First-principles data

formula & symmetry & system & theory & remark & result \\
\hline
ε-Ni3N & - & cobalt dopant on a nickel site, 1 in every 18 substituted & BEEF-vdW & doubtful: it includes the strain energy of another functional's geometry & substitutional energy 0.17 eV \\
strontium technetium oxide SrTcO3 & C2/m & (100) surface, 18.2 Å thick layer & HISS & - & electron affinity 2.55 eV \\
rhodium iridium telluride RhIr2Te6 & C2/m & - & PET-OMat-S (machine-learned potential) & - & enthalpy of formation -0.33 eV/atom \\
Cu2CdGeTe4 & I-42m & Au substituting for Cu, 1 in 8 & DFT-PBEsol & - & substitutional energy 0.26 eV \\
Zr2IrPtSi2 & Pmn21 & (100) surface, 5.8 Å film & DFT (r2SCAN) & - & E_surf 2.46 J/m^2 \\
tungsten titanium vanadium oxide W2TiVO8 & P2/m & neutral oxygen vacancy (next to 2 V and 1 W), 24-atom simulation cell, with respect to the elemental phases & r2SCAN+D3(BJ) & not the ground state & ΔE_f 6.07 eV \\
ilmenite-type ZnGeO3 & R-3 & rhodium dopant on a germanium site, 1 in every 8 substituted & hybrid DFT (HSE06) & - & calculated maximum gap around the Fermi energy 2.024 eV; calculated occupied-unoccupied gap 1.757 eV; net μ_spin per cell 1 Bohr magnetons; maximum atom-resolved spin moment 0.720 Bohr magnetons \\
Mo2SSeTe2 & Pm & neutral copper interstitial defect, 36-atom simulation cell, with respect to the elemental phases & TM & doubtful: it includes the strain energy of another functional's geometry & ΔE_f 1.35 eV \\
mercury magnesium zinc telluride HgMgZn2Te4 & Pm & - & hybrid DFT (HSE06) & - & hole eff. mass (directional harmonic avg.) 0.265 m_e; enthalpy of mixing ΔH_mix from the Pmm2 end members HgZn3Te4 and HgMg3Te4 5.209 meV per atom \\
As4SeS3Br4 & Cm & - & r2SCAN+D3(BJ) & - & V/N 26.3 Å3/atom \\
cadmium zinc telluride CdZnTe2 & P3m1 & - & DFT-PBEsol & - & lattice parameter a 4.421 Å; lattice constant c 7.325 Å; density ρ 5.798 g cm⁻³; average nearest-neighbor distance 2.679 Å; average distance from Cd to its 4 nearest neighbors 2.780 Å \\
La3In2Ga2 & C2/m & (010) surface, 10.4 Å film & HISS & - & work function Φ 3.10 eV \\
(010) Ba2RuO2Se2 surface & C2/m & 8.0 Å thick layer & HSE12s & - & maximum atom-resolved spin moment 1.452 Bohr magnetons \\
(110) double perovskite NaBa2O6I surface & - & 11.7 Å thick layer & vdW-DF3-opt1 & - & VBM depth below vacuum 5.80 eV \\
TaCoAl2 & P4/mmm & neutral Al vacancy, 32-atom cell, from the pure elements & DFT-PBEsol & - & ΔE_f 3.29 eV \\
Mn2Pt3Ni5 intermetallic & P4/mmm & palladium dopant on a nickel site (site 2 of 3), 10% Pd substitution & DFT-PBEsol & - & average DOS within approximately ±0.4 eV of the Fermi level 1.316 states/eV per atom; spin polarisation of the electronic states near the Fermi level -8.89 %; net μ_spin per cell 20 Bohr magnetons; maximum atom-resolved spin moment 3.405 Bohr magnetons \\
RhPt12In3 intermetallic & P4/mmm & neutral rhodium-on-indium antisite defect (site 2 of 2), 32-atom simulation cell, with respect to the elemental phases & DFT-PBEsol & - & ΔE_f 1.46 eV \\
M'-LuTaO4 & P2/c & Cd substituting for Lu, 1 in 4 & N12 & - & net μ_spin per cell 0.999 Bohr magnetons; maximum atom-resolved spin moment 0.123 Bohr magnetons \\
tungsten molybdenum germanide WMo9Ge6 & C2 & lead dopant on a molybdenum site (6-fold site), 1 in every 18 substituted & PET-OMat-S (machine-learned potential) & - & substitutional energy 3.98 eV \\
BaCu2Al3 intermetallic & Cmcm & nickel dopant on a copper site, 1 in every 8 substituted & AM05 & - & average DOS within approximately ±0.4 eV of the Fermi level 0.321 states/eV per atom \\
MgAgBi intermetallic & F-43m & (110) surface, 21.1 Å thick layer & DFT (r2SCAN) & - & average nearest-neighbor distance 2.838 Å; geometric slab thickness excluding atomic radii 19.34 Å; smallest interatomic separation 2.675 Å \\
uranium antimonide USb2 & P4/nmm & neutral antimony self-interstitial, in the uranium-rich limit, using a cell of 24 atoms & PET-OMat-S (machine-learned potential) & doubtful: the cell, or its vacuum, may be too small for this result & ΔE_f 1.86 eV \\
yttrium palladium silicide Y3Pd2Si3 & P21/m & hafnium dopant on an yttrium site (15-fold site), 1 in every 12 substituted & DFT (r2SCAN) & - & lattice parameter a 4.251 Å; unit-cell edge length b 14.07 Å; lattice constant c 5.600 Å; mean distance between the dopant and its 15 nearest neighbours 3.239 Å; relative variation of the volume per atom -1.404 % \\
MgZr2Ti intermetallic & P4/mmm & neutral hydrogen interstitial defect, 36-atom simulation cell, with respect to the elemental phases & SOGGA & doubtful: it includes the strain energy of another functional's geometry & ΔE_f -0.92 eV \\
MgCd3Hg2S6 & Cm & Au substituting for Hg (site 1 of 2), 1 in 6 & DFT (r2SCAN) & - & lattice parameter a 13.73 Å; unit-cell edge length b 4.162 Å; lattice constant c 11.48 Å; mean distance between the dopant and its 4 nearest neighbours 2.523 Å; relative variation of the volume per atom -0.971 % \\
(010) Ba2SiO2S2 surface & P21/m & 9.1 Å thick layer & hybrid DFT (HSE06) & - & E_surf 0.46 J/m^2 \\
Hf5TiRh4 intermetallic & P4/mmm & (101) surface, 9.6 Å thick layer & DFT-PBEsol & - & average DOS within approximately ±0.2 eV of the Fermi level 1.063 states/eV per atom \\
PtNb2S4Se2 & C2/m & 2D sheet, 2 layers thick & rVV10 & - & calculated band gap 0.00 eV \\
lanthanum iridium zinc germanide La2Ir4ZnGe3 & P-4m2 & neutral hydrogen interstitial defect, 30-atom simulation cell, with respect to the elemental phases & hybrid DFT (HSE06) & doubtful: it includes the strain energy of another functional's geometry & ΔE_f 0.06 eV \\
Ga3AlN2As2 & Cm & neutral aluminum self-interstitial, 32-atom simulation cell, with respect to the elemental phases & hybrid DFT (HSE06) & doubtful: it includes the strain energy of another functional's geometry & ΔE_f 0.81 eV \\
rubidium potassium copper arsenide RbK3Cu2As2 & Pm & zinc dopant on a copper site, 1 in every 8 substituted & hybrid DFT (HSE06) & doubtful & net μ_spin per cell 0.000 Bohr magnetons; maximum atom-resolved spin moment 0.000 Bohr magnetons \\
CoFe intermetallic & Pm-3m & (110) surface, 4.0 Å thick layer & DFT-PBEsol & - & work function Φ 4.85 eV \\